Computed values

* [Ni(H₂O)₆]²⁺ + C₇H₅O₂⁻ = [Ni(C₇H₅O₂)(H₂O)₅]⁺ + H₂O (aqueous), ligand, in any protonation state: benzoate: PBE0-D3(BJ)/SMD//B3LYP-D4 with 12 explicit outer waters (remark: the same calculation in ωB97M-V/SMD missed its lab check; the method's mean absolute error on like measurements is 2.2 log units) base-10 logarithm of the binding constant K at 25 °C 4.7
* [Ba(H₂O)₉]²⁺ + H₂PO₄⁻ = [Ba(H₂PO₄)(H₂O)₈]⁺ + H₂O (aqueous), ligand, in any protonation state: phosphate: r²SCAN-D4/SMD//B3LYP-D4 with 12 explicit outer waters (remark: the same calculation in ωB97M-V/SMD missed its lab check; the method's mean absolute error on like measurements is 1.9 log units) base-10 logarithm of the binding constant K at 25 °C -1.2
* aqueous-phase complex formation equilibrium [Ga(H₂O)₆]³⁺ + C₃H₃N₂⁻ ⇄ [Ga(C₃H₄N₂)(OH)(H₂O)₄]²⁺ + H₂O, ligand, in any protonation state: pyrazole: ωB97M-V/C-PCM//B3LYP-D4 with no outer waters (remark: the same calculation in ωB97M-V/SMD missed its lab check) base-10 logarithm of the binding constant K at 25 °C 35.4
* the aqueous equilibrium [SnF4(H2O)2] + F⁻ ⇌ [SnF5(H2O)]⁻ + H2O: PBE0-D3(BJ)/SMD//B3LYP-D4 with no outer waters (remark: the same calculation in ωB97M-V/SMD missed its lab check; the method's mean absolute error on like measurements is 8.8 log units) base-10 logarithm of the binding constant K at 25 °C 20.8
* the aqueous equilibrium [Cr(H2O)6]³⁺ + H2PO4⁻ ⇌ [Cr(H2PO4)(H2O)5]²⁺ + H2O, ligand, in any protonation state: phosphate: r²SCAN-D4/SMD//B3LYP-D4 with no outer waters (remark: the same calculation in ωB97M-V/SMD missed its lab check; the method's mean absolute error on like measurements is 8.8 log units) base-10 logarithm of the binding constant K at 25 °C 12.1
* [Zn(H₂O)₆]²⁺ + H₂PO₂⁻ = [Zn(H₂PO₂)(H₂O)₅]⁺ + H₂O (aqueous), ligand, in any protonation state: hypophosphite: DLPNO-CCSD(T)/CBS//B3LYP-D4 plus ωB97M-V/SMD solvation with no outer waters (remark: the same calculation in ωB97M-V/SMD missed its lab check; the method's mean absolute error on like measurements is 9.5 log units) base-10 logarithm of the binding constant K at 25 °C 6.6
* reaction [Ru(H₂O)₆]²⁺ + C₃H₄N₂ ⇌ [Ru(C₃H₄N₂)(H₂O)₅]²⁺ + H₂O in aqueous solution, ligand, in any protonation state: imidazole: ωB97M-V/SMD//B3LYP-D4 with 12 explicit outer waters plus a DLPNO-CCSD(T) correction found without them (remark: the same calculation in ωB97M-V/SMD missed its lab check; the method's mean absolute error on like measurements is 2.3 log units; a structure keeps a stray imaginary mode) base-10 logarithm of the binding constant K at 25 °C 10.7
* reaction [Cu(H₂O)₆]²⁺ + CH₅N ⇌ [Cu(CH₅N)(H₂O)₅]²⁺ + H₂O in aqueous solution, ligand, in any protonation state: methylamine: ωB97M-V/C-PCM//B3LYP-D4 with no outer waters (remark: the same calculation in ωB97M-V/SMD missed its lab check) base-10 logarithm of the binding constant K at 25 °C 8.2